[HSE06-D3(BJ)//r2SCAN+rVV10] bulk solid phase of ZrF4 (space group C2/c), etch reaction ZrF4(s) + HCl(g) → ZrF3Cl(g) + HF(g) (remark: only r2SCAN+rVV10 has a lab check's verdict): overall ΔE per removed atom = 2.43 eV
[RPBE//r2SCAN+rVV10] glassy HfF4, reaction Hf* + 4 F* + 2 CH4(g) → Hf vacancy + HfF2(CH3)2(g) + 2 HF(g) at a top Hf atom (originally bonded to 6 F), lateral cell area of 1.39 nm² (remark: r2SCAN+rVV10 missed its lab check on which materials etch; one site of one small amorphous model): overall ΔE per removed atom = 5.26 eV
[HSE06-D3(BJ)//r2SCAN+rVV10] α-AlF3(11-20) surface, reaction Al* + 3 F* + Sn(acac)2(g) → Al vacancy + AlF2(acac)(g) + SnF(acac)(g) at a top Al atom (originally bonded to 5 F), lateral cell area of 1.39 nm² (remark: r2SCAN+rVV10 missed its lab check on which materials etch): overall ΔE per removed atom = 2.49 eV
[HSE06-D3(BJ)//r2SCAN+rVV10] δ-ZnCl2 (100) slab, reaction Zn* + 2 Cl* + 2 THF(g) → Zn vacancy + ZnCl2(THF)2(g) at a top Zn atom (originally bonded to 4 Cl), lateral cell area of 1.82 nm² (remark: not checked against measurements): overall ΔE per removed atom = 1.11 eV
[ωB97M-V//r2SCAN+rVV10] F-terminated β-Ga2O3(010) (11.6 F/nm²), reaction Ga* + 3 F* + 3 HBr(g) → Ga vacancy + GaBr3(g) + 3 HF(g) at a top Ga atom (originally bonded to 3 F and 2 O), lateral cell area of 1.37 nm² (remark: r2SCAN+rVV10 missed its lab check on which materials etch; the surface is metastable, as it has a lower form): overall ΔE per removed atom = 3.32 eV
[rev-vdW-DF2//r2SCAN+rVV10] β-ZrF4(100), reaction Zr* + 4 F* + 4 HCl(g) → Zr vacancy + ZrCl4(g) + 4 HF(g) at a top Zr atom (originally bonded to 6 F), 1.54 nm² cell (remark: r2SCAN+rVV10 missed its lab check on which materials etch): overall ΔE per removed atom = 3.45 eV
[r2SCAN+rVV10] amorphous-phase Al2O3, θ(F) = 7.2 nm⁻², reaction Al* + 3 F* + 2 H(Me2amd)(g) → Al vacancy + AlF(Me2amd)2(g) + 2 HF(g) (Me2amd = N,N'-dimethylacetamidinate) at a top Al atom (originally bonded to 2 O and 2 F), lateral cell area of 1.11 nm² (remark: this method missed its lab check on which materials etch; one patch of a glass that a learned potential made; the surface is metastable, as it has a lower form): overall ΔE per removed atom = 3.52 eV
[rev-vdW-DF2//r2SCAN+rVV10] GaF3(01-12) with a single extra GaF3 formula unit, reaction Ga* + 3 F* + Hhfac(g) → GaF2(hfac)(g) + HF(g) at the added Ga atom (originally bonded to 6 F), lateral cell area of 2.01 nm² (remark: r2SCAN+rVV10 missed its lab check on which materials etch): overall ΔE per removed atom = 1.47 eV
[r2SCAN+rVV10] bulk solid phase of MgCl2 (space group R-3m), etch reaction MgCl2(s) + 2 N2H4(g) → MgCl2(N2H4)2(g): overall ΔE per removed atom = -0.08 eV
[rev-vdW-DF2//r2SCAN+rVV10] Cl-terminated (-111) surface of monoclinic HfO2 with 9.2 Cl atoms per nm², reaction Hf* + 4 Cl* + 4 Hacac(g) → Hf vacancy + Hf(acac)4(g) + 4 HCl(g) at a top Hf atom (originally bonded to 4 O and 3 Cl), lateral cell area of 1.31 nm² (remark: r2SCAN+rVV10 missed its lab check on which materials etch; includes the strain of a crowded layer; may include a rearrangement of the surface): overall ΔE per removed atom = 0.30 eV
[HSE06-D3(BJ)//r2SCAN+rVV10] fluorinated hexagonal wurtzite (P6_3mc) ZnO(10-10) with 11.9 F/nm², reaction Zn* + 2 F* + 2 NH3(g) → Zn vacancy + Zn(NH2)2(g) + 2 HF(g) at a top Zn atom (originally bonded to 4 F and 1 O), lateral cell area of 1.34 nm² (remark: r2SCAN+rVV10 missed its lab check on which materials etch; the surface is metastable, as it has a lower form): overall ΔE per removed atom = 3.59 eV
[r2SCAN+rVV10] InF3 surface with (01-12) orientation, reaction In* + 3 F* + 2 C2H6(g) → In vacancy + InF(C2H5)2(g) + 2 HF(g) at a top In atom (originally bonded to 6 F), lateral cell area of 1.17 nm² (remark: this method missed its lab check on which materials etch): overall ΔE per removed atom = 6.52 eV
[RPBE//r2SCAN+rVV10] fluorinated (111) surface of cubic bixbyite In2O3, 3.4 F atoms/nm², reaction In* + 3 F* + 3 SiCl4(g) → In vacancy + InCl3(g) + 3 SiFCl3(g) at a top In atom (originally bonded to 3 O and 3 F), lateral cell area of 1.78 nm² (remark: r2SCAN+rVV10 missed its lab check on which materials etch): overall ΔE per removed atom = 0.81 eV
[ωB97M-V//r2SCAN+rVV10] F-covered monoclinic ZrO2(-111), 18.0 F atoms/nm², reaction Zr* + 4 F* + 2 CH3OH(g) → Zr vacancy + ZrF2(OCH3)2(g) + 2 HF(g) at a top Zr atom (originally bonded to already come out onto the surface, 6.4 Å from its site, and has 6 F), surface: rebuilt, cell area: 1.33 nm² (remark: r2SCAN+rVV10 missed its lab check on which materials etch; the surface has many rebuilt forms, and lower ones may exist; the surface is metastable, as it has a lower form): overall ΔE per removed atom = 3.32 eV
[r2SCAN+rVV10] fivefold site of ScF3(100), reaction Sc* + 3 F* + SiI4(g) → Sc vacancy + ScF2I(g) + SiFI3(g) at a top Sc atom (originally bonded to 5 F), lateral cell area of 1.62 nm² (remark: this method missed its lab check on which materials etch; the vacancy's form may be peculiar to r2SCAN+rVV10): overall ΔE per removed atom = 5.00 eV
[RPBE//r2SCAN+rVV10] YF3 surface with (010) orientation, reaction Y* + 3 F* + Si(CH3)3(OCH3)(g) → Y vacancy + YF2(OCH3)(g) + SiF(CH3)3(g) at a top Y atom (originally bonded to 8 F), lateral cell area of 1.66 nm² (remark: r2SCAN+rVV10 missed its lab check on which materials etch): overall ΔE per removed atom = 3.49 eV